DFT results

rev-vdW-DF2//r2SCAN+rVV10 run on pristine Ru(0001), reaction HfCp2Me2 → C12H15Hf* + H* (by C-H scission; HfCp2Me2 = bis(cyclopentadienyl)dimethylhafnium) at a full inhibitor layer of butanal (bound by butanal → C4H7O* + ½ H2; 3.8 per nm²), less one molecule per cell,, cell footprint 1.57 nm² (remark: not checked against measurements) finished: ΔE, separated reactants → adsorbed products = -0.88 eV
optB88-vdW//r2SCAN+rVV10 run on amorphous Si3N4 surface with 4.3 NH2 nm⁻² and 4.3 NH nm⁻², reaction N-H* + Ru(dmpd)2 → N-Ru(dmpd)* + Hdmpd (Ru(dmpd)2 = bis(2,4-dimethylpentadienyl)ruthenium), cell footprint 1.16 nm² (remark: not checked against measurements; its edge-sharing tetrahedra may be unusually reactive; one patch of a glass that a learned potential made; the slab has a lower form) finished: ΔE_r for non-interacting reactants going to non-interacting products, with the surface annealed = 0.50 eV
rev-vdW-DF2//r2SCAN+rVV10 run on clean C54-TiSi2(001), reaction C2H5O* + H2O → EtOH + OH* at a full inhibitor layer of ethanol (bound by EtOH → C2H5O* + H*; 5.1 per nm²), cell footprint 1.57 nm² (remark: r2SCAN+rVV10 missed its lab check on layers' densities and losses; other bonds change too; the reference surface relaxed to a lower form; the slab has a lower form; the surface rearranged as it relaxed) finished: ΔE, separated reactants → adsorbed products = -0.42 eV, ΔE, separated reactants → separated products = 0.51 eV, energy required to desorb the gaseous product = 0.92 eV
r2SCAN+rVV10 run on chlorinated m-HfO2(-111) (2.3 terminal Cl/nm², 6.9 bridging Cl/nm²), reaction Cl* + MoO2Cl2 → MoO2Cl3* (bound by one of its O in the place of that Cl), cell footprint 1.31 nm² (remark: not checked against measurements; includes the strain of a crowded layer) finished: ΔE, separated reactants → adsorbed products = -0.45 eV
r2SCAN+rVV10 run on amorphous MoO3, OH coverage 4.1 nm⁻² (native MoOx model), reaction O-[C3H9Si]* + MoCl5 → O-MoCl4* + [C3H9Si]Cl at a full inhibitor layer of (dimethylamino)trimethylsilane (bound by SiMe3(NMe2) + H* → SiC3H9* + C2H7N; 2.7 per nm²), less one molecule per cell,, cell footprint 1.46 nm² (remark: not checked against measurements; a product has no bond to the surface, and might desorb; a surface atom is drawn up, over an unknown barrier; its electronic state is in doubt; may be too low, as electrons probably enter the slab's coarsely sampled conduction band; one patch of a glass that a learned potential made; other bonds change too) finished: ΔE, separated reactants → adsorbed products = -0.01 eV, ΔE, separated reactants → separated products = 0.45 eV
optB88-vdW//r2SCAN+rVV10 run on bare TiN(100), reaction [C3H7Cl2Si]* + MoCl5 → Cl* + [C3H7Cl2Si]MoCl4* at a full inhibitor layer of trichloro(propyl)silane (bound by Si(nPr)Cl3 → SiC3H7Cl2* + Cl*; 1.7 per nm²), 1.78 nm² cell (remark: not checked against measurements; in the adsorbed product the ligand only bridges to the surface) finished: ΔE, separated reactants → adsorbed products = -2.67 eV
optB88-vdW//r2SCAN+rVV10 run on bare Cu(110), reaction C4H9S* → C4H9* + S* at a full inhibitor layer of butanethiol (bound by BuSH → C4H9S* + ½ H2; 5.6 per nm²), 1.08 nm² cell (remark: r2SCAN+rVV10 missed its lab check on layers' densities and losses; a surface atom is also pulled from its site; other bonds change too; the products may lie far above their lowest places) finished: ΔE_r (products adsorbed on the surface) = 0.34 eV
optB88-vdW//r2SCAN+rVV10 run on hydroxylated (-111) surface of monoclinic ZrO2, with 4.5 bridging OH groups per nm², reaction Mo(cht)(CO)3 → Mo(cht)(CO)2* + CO (Mo(cht)(CO)3 = tricarbonyl(cycloheptatriene)molybdenum), cell footprint 1.33 nm² (remark: not checked against measurements) finished: ΔE, separated reactants → adsorbed products = -0.30 eV, ΔE, separated reactants → separated products = -0.03 eV, energy required to desorb the gaseous product = 0.27 eV
r2SCAN+rVV10 run on amorphous Al2O3 with 7.2×10¹⁴ OH/cm², reaction O-H* + MoCl5 → O-MoCl4* + HCl at a full inhibitor layer of benzoic acid (bound by PhCOOH + OH* → C7H5O2* + H2O; 4.5 per nm²), less one molecule per cell,, cell footprint 1.11 nm² (remark: not checked against measurements; one patch of a glass that a learned potential made; other bonds change too; the slab has a lower form) finished: ΔE, separated reactants → adsorbed products = -1.04 eV, ΔE, separated reactants → separated products = -0.94 eV
r2SCAN+rVV10 run on hydroxylated wurtzite ZnO(0001), with 5.6 bridging OH per nm², reaction [C6H6N]* + Hf(NMe2)4 → NMe2* + [C6H6N]Hf(NMe2)3 (Hf(NMe2)4 = tetrakis(dimethylamido)hafnium) at a full inhibitor layer of aniline (bound by aniline + OH* → C6H6N* + H2O; 4.9 per nm²), less one molecule per cell,, 1.44 nm² cell (remark: not checked against measurements; a surface atom is drawn up, over an unknown barrier; in the adsorbed product the ligand only bridges to the surface; other bonds change too; the polar slab has an unscreened field) finished: ΔE, separated reactants → adsorbed products = 1.40 eV
optB88-vdW//r2SCAN+rVV10 run on dried amorphous SiO2, with strained, exposed Si and 1.4 free OH per nm², reaction O-H* + Hf(MeCp)2Me(OMe) → O-Hf(MeCp)2Me* + MeOH (Hf(MeCp)2Me(OMe) = methoxo(methyl)bis(methylcyclopentadienyl)hafnium), 1.45 nm² cell (remark: not checked against measurements; one patch of a glass that a learned potential made; the slab has a lower form) finished: ΔE, separated reactants → separated products = -1.10 eV
rev-vdW-DF2//r2SCAN+rVV10 run on Si(100)-(2×1):Cl with one Cl per dimer atom, reaction Cl* + HfCp(NMe2)3 → NMe2* + Hf(C5H5)Cl(NMe2)2 (HfCp(NMe2)3 = (cyclopentadienyl)tris(dimethylamido)hafnium), cell footprint 1.18 nm² (remark: not checked against measurements) finished: ΔE, separated reactants → adsorbed products = -1.23 eV, ΔE, separated reactants → separated products = -0.82 eV, energy required to desorb the gaseous product = 0.41 eV
r2SCAN+rVV10 run on amorphous Ta2O5 with 4.7 OH per nm², reaction [C4H10O3P]* + Ru(tmm)(CO)3 → [C4H10O3P]Ru(tmm)(CO)2* + CO (Ru(tmm)(CO)3 = tricarbonyl(trimethylenemethane)ruthenium) at a full inhibitor layer of butylphosphonic acid (bound by BuPO3H2 + OH* → PC4H10O3* + H2O; 4.7 per nm²), 1.27 nm² cell (remark: not checked against measurements; one patch of a glass that a learned potential made; the slab has a lower form) finished: ΔE, separated reactants → adsorbed products = 2.21 eV
optB88-vdW//r2SCAN+rVV10 run on bare W(110), reaction HfCl4 → HfCl3* + Cl* at a full inhibitor layer of phenol (bound by phenol → C6H5O* + ½ H2; 2.7 per nm²), 1.48 nm² cell (remark: not checked against measurements) finished: ΔE, separated reactants → adsorbed products = -1.23 eV
ωB97M-V//r2SCAN+rVV10 run on hydroxylated hexagonal La2O3(0001) (10.0 OH/nm²), reaction Hf(NMe2)4 → Hf(NMe2)3* + NMe2* (Hf(NMe2)4 = tetrakis(dimethylamido)hafnium), cell footprint 1.20 nm² (remark: not checked against measurements; the slab has a lower form; the surface has many forms, and lower ones may exist) finished: ΔE, separated reactants → adsorbed products = -1.44 eV
r2SCAN+rVV10 run on θ-TaN(0001), with a full layer of NH in the places of the next N, reaction Mo(CO)6 → Mo(CO)5* + CO, 0.89 nm² cell (remark: not checked against measurements; a product has no bond to the surface, and might desorb; a structure isn't fully relaxed) finished: ΔE, separated reactants → adsorbed products = 0.47 eV, ΔE, separated reactants → separated products = 0.69 eV, energy required to desorb the gaseous product = 0.22 eV